| compound | symmetry | system | method | remark | WF [eV] |
|---|---|---|---|---|---|
| Ta2AlC | R3m | (11-20) surface, 4.6 Å film | DFT-r2SCAN | - | 3.85 |
| MgPd3Cu2 | P-3m1, No. 164 | (10-10) surface plane, 3.7 Å thick film | r2SCAN+SOC | doubtful: the k-mesh, or the interpolation on it, may be too coarse | 4.69 |
| BaSrCuGe | R3m | (11-20) surface, 6.5 Å film | DFT (LDA) | - | 2.87 |
| Au5Ag4Zn4 | I4/m, No. 87 | (110) surface plane, 7.1 Å thick film | DFT-PBEsol | - | 4.06 |
| PdAuCuSn2 | - | (11-20) slab, slab thickness of about 9 Å, indexed in the ordered cell, Sn atoms nearest the surface replaced with Sb | DFT-r2SCAN | - | 4.59 |
| Ba2Sr3Ca4 | C2/m, No. 12 | (100) surface plane, 8.3 Å thick film | HISS+SOC | - | 2.58 |
| CoCuSnBi | P3m1, No. 156 | (11-20) surface plane, 6.1 Å thick film | DFT-r2SCAN | - | 4.36 |
| Ti4SiC2Sb | P-6m2, No. 187 | (11-20) surface plane, 4.7 Å thick film | DFT-r2SCAN | - | 3.73 |
| Ga3Bi | P63/mmc, No. 194 | (0001) surface plane, 6.9 Å thick film | DFT-r2SCAN | doubtful | 4.38 |
| YZrPSe | R3m, No. 160 | (11-20) surface plane, 7.5 Å thick film | mBEEF | - | 3.27 |
| TaW2Mo4 | Cm, No. 8 | (010) surface plane, 7.9 Å thick film | DFT-r2SCAN | - | 4.13 |
| Ca6GaAl | I4/mmm, No. 139 | (100) surface plane, 10.5 Å thick film | DFT-r2SCAN | - | 2.85 |
| MgHfNiZn | F-43m, No. 216 | (110) surface plane, 4.4 Å thick film | DFT-PBEsol | - | 4.12 |
| Zr3Ni2Si4 | C2/m, No. 12 | (110) surface plane, 10.8 Å thick film | DFT-PBEsol | - | 3.76 |
| TiTcCoSn | F-43m, No. 216 | (110) surface plane, 8.7 Å thick film | DFT-PBEsol | - | 4.43 |
| Mo2AlC | R3m, No. 160 | (11-20) surface plane, 7.5 Å thick film | HISS | - | 3.79 |